Computed values

## pristine TiN(100), surface Ti atom (bonded to 5 N, and to C of the adsorbate; level with the adsorbate-free surface's top heavy atom) beside intact adsorbed MeCHO, areal coverage of 0.86 per square nanometer
PBEsol ΔSCF on r²SCAN+rVV10 geometries results
remark: its lab check passed, but had no case like this; its calibration, in a metal, may not carry over
Ti 2p3/2 BE (vs. EF, one-point calibration to experiment): 454.88 eV